Compound & Symmetry & Method & Result \\
\hline
NbLaB4 & P6/mmm & r²SCAN & electrons per atom (filled shells, B 2p) 2.4; band centre from the Fermi level (filled shells, B 2p) -4.54 eV \\
HgAsP & P3m1 & r2SCAN+rVV10 & bulk modulus 30 GPa \\
ZrCu2Te2S & C2/m & r²SCAN & gap slope with pressure -56.9 meV/GPa; theoretical gap slope with log volume 2.55 eV; theoretical least direct gap slope with log volume 1.74 eV; hydrostatic bulk modulus 44.8 GPa \\
Ta2LaSrO3N3 & P1 & r²SCAN & energy of formation -2.4 eV/atom \\
RuSc2 & I4/mmm & r²SCAN & wavelength (dip in reflectance) 460 nm; reflectance (dip in reflectance) 41 % \\
In6Ni & P4/mmm & r²SCAN & absorption of a small sphere in water (400 to 700 nm) 8.0 μm²/μm³; absorption of a small sphere in water (700 to 1350 nm) 1.8 μm²/μm³ \\
Sr2Au3Zn4Al & P-4m2 & r²SCAN & states at the Fermi level per eV per atom of its element (Sr 4d) 0.78; states at the Fermi level per eV per atom of its element (Au 5d) 0.070; states at the Fermi level per eV per atom of its element (Zn 3d) 0.007; states at the Fermi level per eV per atom of its element (Al 3p) 0.66 \\
In2CrF6 & P-1 & HSE06 & theoretical least direct gap 2.68 eV \\